Calculated properties

Task: estimate the r2SCAN result for Al2InGaTeSeS2 (Pm, No. 6) (remark: doubtful: the cell and its end members may not have kept one structure).
Answer: alloy formation enthalpy from the Pm parent compounds In3GaTeSeS2 and Al3GaTeSeS2 -0.858 meV atom⁻¹

Q: What does LDA give for AlIn2GaTeSeS2 (Pm, No. 6) (remark: doubtful: the cell and its end members may not have kept one structure)?
A: The alloy formation enthalpy from the Pm parent compounds In3GaTeSeS2 and Al3GaTeSeS2 is 6.009 meV atom⁻¹.